{"compound": "oxidative addition Ru(C6H6)(g) + HF(g) → RuH(C6H6)F(g)", "method": "PBE0-D3(BJ)//ωB97X-D3(BJ) (ωB97X-V for some structures)", "remark": "the same calculation in ωB97M-V missed its lab check on transition metals' reaction enthalpies", "molar reaction enthalpy ΔrH at T = 298 K [kJ mol⁻¹]": -150.3}
{"compound": "gas-phase reaction Sc(MeCp)3 + NH3 → Sc(MeCp)2(NH2) + MeCpH", "method": "ωB97M-V//PBE0-D3(BJ)", "remark": "not checked against measurements", "ΔH(298 K) of reaction [kJ mol⁻¹]": 13.0, "Gibbs free energy of reaction at 298 K and 1 bar [kJ mol⁻¹]": -3}
{"compound": "gas-phase abstraction Ti(N(CH3)2)2Cl2 + OH → Ti(CH3NCH2)(N(CH3)2)Cl2 + H2O", "method": "ωB97M-V//ωB97X-D3(BJ)", "remark": "this method missed its lab check on transition metals' reaction enthalpies", "molar reaction enthalpy ΔrH at T = 298 K [kJ mol⁻¹]": -183.6, "reaction Gibbs energy ΔrG at 100 °C and 1 bar [kJ mol⁻¹]": -188.4, "reaction Gibbs energy ΔrG at 200 °C and 1 bar [kJ mol⁻¹]": -189.1, "reaction Gibbs energy ΔrG at 300 °C and 1 bar [kJ mol⁻¹]": -189.7, "reaction Gibbs energy ΔrG at 400 °C and 1 bar [kJ mol⁻¹]": -190.2}
{"compound": "metathesis reaction MoO2Br2 + In(CH3)3 → MoO2(CH3)Br + In(CH3)2Br in the gas phase", "method": "PW6B95-D3(BJ)//ωB97X-D3(BJ)", "remark": "not checked against measurements", "molar reaction enthalpy ΔrH at T = 298 K [kJ mol⁻¹]": -52.4}
{"compound": "the gas-phase reaction Ru(dmbd)(CO)2 + Si(NH2)4 → RuH(NHSi(NH2)3)(dmbd)(CO)2", "system": "second reactant: a molecular model of an amino group; surface modeled: silicon nitride; dmbd: 2,3-dimethylbutadiene", "method": "PBE0-D3(BJ)//ωB97X-D3(BJ)", "remark": "not checked against measurements; the new group bends back onto the metal, which a surface may not allow", "molar reaction enthalpy ΔrH at T = 298 K [kJ mol⁻¹]": -25.7}
{"compound": "the gas-phase ligand exchange ScCp3 + AlCl3 → ScCp2Cl + AlCpCl2", "method": "PBE0-D3(BJ)//ωB97X-D3(BJ)", "remark": "not checked against measurements", "molar reaction enthalpy ΔrH at T = 298 K [kJ mol⁻¹]": -53.4}
{"compound": "gas-phase abstraction reaction between Sb(N(CH3)2)3 and OH producing Sb(CH3NCH2)(N(CH3)2)2 plus H2O", "method": "PW6B95-D3(BJ)//ωB97X-D3(BJ)", "molar reaction enthalpy ΔrH at T = 298 K [kJ mol⁻¹]": -117.8}
{"compound": "gas-phase protolysis Ti(CH3)2Cp2 + HCl → Ti(CH3)2CpCl + CpH", "method": "r²SCAN-D4//ωB97X-D3(BJ)", "remark": "the same calculation in ωB97M-V missed its lab check on transition metals' reaction enthalpies", "molar reaction enthalpy ΔrH at T = 298 K [kJ mol⁻¹]": -32.0}